DFT results

aqueous [Ga(NH3)3(H2O)3]³⁺, octahedral, singlet by ωB97M-V/SMD//B3LYP-D4 with 12 explicit outer waters => total IAO charge on the outer water molecules 0.67 e
a-In–Ga–Zn–O with cation ratio In:Ga:Zn = 1:4:1, Ga atom (neighbours O at 1.86, 1.88 and 1.89 Å; nearest metal Zn at 2.90 Å; 4.66 Å from the defect) with the most spin in its sphere at an O vacancy holding one H (charge 0; as H on metal; the missing O was bonded to 1 In and 3 Ga; nearest metals Ga at 1.8 Å, Ga at 2.0 Å, Ga at 2.4 Å, In at 2.5 Å and Ga at 3.3 Å) by HSE06 on r2SCAN geometries (remark: a learned potential made the glass; this form is never the stable one in HSE06) => local s spin magnetization inside the PAW sphere 0.127 electrons, p-orbital spin population in the atom's PAW sphere 0.118 electrons, atomic d spin population ρd within the PAW radius 0.008 electrons
amorphous In-Zn oxide (In:Zn = 2:1), O atom (bonded to 3 In; to 4 In without the defect; 3.70 Å from the defect) at an O vacancy (charge +2; the missing O was bonded to 4 In; nearest metals In at 2.0 Å, In at 2.1 Å, In at 2.3 Å, In at 2.6 Å and In at 3.4 Å) by LAK on r2SCAN geometries (remark: such values missed their lab check; a learned potential made the glass) => ¹⁷O quadrupole coupling C_Q (eQV_zz/h) 2.73 MHz
flake-C10 adsorbed on Ir(111), flake-C10: two fused rings of six bare carbon atoms by RPBE//rev-vdW-DF2 (remark: the same calculation in rev-vdW-DF2 missed its lab check) => formation energy relative to CH4(g) and H2(g) 21.01 eV
slab of Si(001) with an otherwise unterminated 2×1 surface, band of the rock of SiH2 bonded to Ge and Si (mixed with the motion of the slab's own bonds; one mode per cell) at the reacting site before the step SiH2* → SiH* + H* (bridging neighbouring atoms of two dimers in one row (Si and Ge)), 2.4 nm² cell by r2SCAN+rVV10 => portion of the band attributable to the stated motion 70 %
SiCl4 on the Si/Ti-terminated C54 TiSi2(131) surface (a < b < c setting) by optB88-vdW//rev-vdW-DF2 (remark: the same calculation in rev-vdW-DF2 missed its lab check on binding energies) => harmonic Gibbs free energy of adsorption at 10 Pa and 200 °C 0.29 eV, harmonic Gibbs free energy of adsorption at 10 Pa and 300 °C 0.53 eV, harmonic Gibbs free energy of adsorption at 10 Pa and 400 °C 0.76 eV
amorphous GaZnO_x (Ga/Zn = 1/2), O atom (neighbours Zn at 1.89 Å (which has 3 O), Zn at 2.01 Å (4 O), Zn at 2.07 Å (4 O), Ga at 2.08 Å (4 O); 2.62 Å from the defect) at an O vacancy (charge +1; the missing O was bonded to 1 Ga and 3 Zn; nearest metals Ga at 1.9 Å, Zn at 2.2 Å, Zn at 2.3 Å, Zn at 2.5 Å and Zn at 3.5 Å) by LAK on r2SCAN geometries (remark: a learned potential made the glass; it may ionize in a larger cell; this form is never the stable one in HSE06) => local s spin magnetization inside the PAW sphere 0.012 electrons, p-orbital spin population in the atom's PAW sphere 0.046 electrons
amorphous Si2N2O, reaction Si-O + H2 → Si-H + H-O of one molecule with one Si-O bond, at one 1.63 Å bond picked for a low transition state, with the attacked Si bonded to 3 O and 1 N, and the leaving O to 2 Si at an angle of 120° to the bond, in the product by r2SCAN+rVV10 (remark: a learned potential made the glass; the attacked bond doesn't fully break) => net Bader charge of the silicon atom under attack 3.10 e, Bader charge of the leaving oxygen -1.56 e, Bader charge q of the attacking H from the incoming molecule -0.65 e, Bader effective charge of the H atom that undergoes transfer 0.68 e
bare Mo(110), Si atom (bonded to 3 H and N, and to 2 Mo of the surface) of intact adsorbed trisilylamine, coverage 0.89 per nm² by r2SCAN+rVV10 (remark: partly dissociated, with a bond stretched by over 18%; at best metastable, as a reacted form is lower) => shortest Si-H bond distance 1.49 Å, longest Si-H bond distance 1.69 Å, internuclear distance of the silicon-nitrogen bond 1.82 Å, bond length between adsorbate Si and surface Mo 2.57 Å, vertical distance above the highest heavy atom of the adsorbate-free surface 2.1 Å
clean Si0.25Ge0.75(001)-2×1, gain peak (mostly the Si-H stretch of SiH bonded to two Ge and Si) in the infrared difference spectrum (after less before, reacting groups only, field normal to the surface, 20 cm-1 line width) of the step SiH4(g) → SiH3* + H* (at the two atoms of one dimer (bare Si and bare Si)), 2.5 nm² cell by r2SCAN+rVV10 (remark: not checked against measurements; this method's intensities are noisy on Si and Ge, and weak ones by twofold or more; the product may have lower forms) => increase in infrared intensity per cell (equivalent single line of the same height) 11 km/mol
hafnium(IV) carbide (HfC) in Fm-3m by RPBE on r2SCAN geometries => formation energy (against diamond) -0.97 eV per atom
2H-aluminium nitride, Al interstitial, charge -1, atom: Al with 1 N at 1.80 Å and 5 Al at 2.18 to 2.59 Å, part of the defect by r2SCAN ΔSCF (remark: such values missed their lab check, which had only other elements) => Al 2p binding energy shift with respect to the pristine bulk -3.06 eV, initial-state Al 2p binding-energy shift with respect to the pristine crystal -2.27 eV, ΔEB(Al 2p) due to final-state effects (vs. the pristine host) -0.79 eV
SnF4 (001) surface, reaction Sn* + 4 F* + PMe3(g) → Sn vacancy + SnF4(PMe3)(g) at a top Sn atom (originally bonded to 6 F), 1.65 nm² cell by ωB97M-V//r2SCAN+rVV10 (remark: not checked against measurements) => overall reaction energy per atom removed 2.88 eV
gas-phase silyl group transfer between WOCl4 and Si2H6 producing WO(SiH3)Cl3 and SiH3Cl by PW6B95-D3(BJ) on a saddle from the learned potential OrbMol-v2 (remark: not checked against measurements; DFT didn't confirm this saddle) => relative electronic energy ΔE of the singlet TS (separated reactants as zero) 107.4 kJ mol⁻¹
Pb(NH3)(H2O)5²⁺ (aq), distorted pentagonal pyramidal, singlet by B3LYP-D4/C-PCM with no outer waters => d(O–H) of the most positively charged hydrogen 0.971 Å, zero-point energy correction 406.4 kJ mol⁻¹, CN(Pb) 6
SiO2/GaN structure with polar interfaces, O atom (bonded to 1 Si at 1.59 Å and 1 Ga at 1.78 Å with an angle of 131°; 1.5 Å into the amorphous SiO2 from the interface at the N face (000-1) of GaN) in a stack by HSE06 ΔSCF (remark: atoms' shifts narrowly missed their lab check; one small model of the interface) => O 1s CLS vs. mean BE inside a-SiO2 -1.24 eV
TiN(001)/a-HfO2/TiN(001) MIM structure with 5.2 added oxygen atoms per nm², added Si atom (bonded to 5 O at 1.66 to 1.80 Å; 3.1 Å into the amorphous HfO2 from the electrode's outer plane) at Si on Hf's site (3.1 Å into the amorphous HfO2 from the electrode's outer plane) in a stack by r2SCAN ΔSCF (remark: atoms' shifts narrowly missed their lab check; one small model of the interface; the stack has a lower, rebuilt form; the oxide's binding energies are probably too high) => binding energy of the silicon 2p core level from the Fermi energy, calibrated using one experimental line 102.74 eV
CH2/β-Si3N4(0001) with 6.0 NH2 and 6.0 NH per nm², coverage 0.67 per nm², intact by ωB97M-V//r2SCAN+rVV10 (remark: not checked against measurements; at best metastable, as a reacted form is lower in r2SCAN+rVV10) => adsorption energy E_ads (negative = exothermic) -1.87 eV
Mo3Al in Pm-3n, unsupported (100) film with a thickness of 0.93 nm, made, 7 atomic layers, both faces Al/Mo-terminated by DFT-r2SCAN => density of states at the Fermi level 0.719 states/(eV atom)
MeSO3H adsorbed on amorphous Al2O3 with 7.2 OH per nm², coverage 0.90 per nm², intact by r2SCAN+rVV10 (remark: not checked against measurements; one small patch, and a learned potential made the glass; the surface is metastable, as it has a lower form; at best metastable, as a reacted form is lower in r2SCAN+rVV10) => adsorption energy E_ads (negative = exothermic) -1.47 eV
amorphous InGaZnO4 (cooled at 3 K/ps), O atom (neighbours Ga at 1.81 Å (which has 4 O), Zn at 2.01 Å (4 O), In at 2.13 Å (5 O); 2.88 Å from the defect) at an O vacancy (charge 0; the missing O was bonded to 1 In and 2 Ga; nearest metals Ga at 1.5 Å, Ga at 1.7 Å, In at 2.4 Å, In at 3.2 Å and Ga at 3.6 Å) by r2SCAN ΔSCF (remark: not checked against measurements; a learned potential made the glass) => O 1s core-level binding energy shift relative to the O average in the defect-free film -0.10 eV
the aqueous cleavage of the Si-Si bond of Si(OH)F-Si on an edge of a ten-atom cage cut from silicon and capped with H, as on a (100) face (a cluster model of silicon) by water, 3 further explicit waters, in pure water, direct path with no adduct by ωB97M-V/SMD//B3LYP-D4 (remark: this method missed its lab check) => gas-phase electronic component of the free-energy barrier at 25 °C 76.2 kJ mol⁻¹, continuum solvation component of the Gibbs free energy barrier at 25 °C -50.1 kJ mol⁻¹, ZPE correction to the activation free energy at 25 °C 1.0 kJ mol⁻¹, thermal enthalpy contribution to the Gibbs free energy of activation at 25 °C -1.5 kJ mol⁻¹, activation entropy term −TΔS‡ at 25 °C 48.0 kJ mol⁻¹
α-cristobalite SiO2(101) surface with a single-silanol density of 4.9 nm⁻², reaction OH* + aniline → NHPh* + H2O (surface group's replacement), 1.63 nm² cell by r2SCAN+rVV10 => Si-N bond length of the newly formed bond in the product 1.71 Å
wurtzite Al0.67Sc0.33N with P on 4.17% of the anion sites, stress-free, one quasi-random Al32Sc16P2N46 cell by DFT-HSE06 => κ⊥ (static, perpendicular to c, fixed strain) 9.65, static dielectric constant along c at fixed strain 12.68